Calculated properties

compound & symmetry & theory & room-temperature resistivity [μΩ-cm] \\
\hline
LaOsPtSi2 & I-4m2 & r2SCAN & 16.5 \\
LaBe$_{2}$Ga$_{2}$ & I4/mmm, #139 & r2SCAN & 17.7 \\
BaPtSn$_{3}$ & I4mm, #107 & PBEsol & 20.8 \\
TiVGaC & P$\bar{6}$m2, #187 & PBEsol & 35.8 \\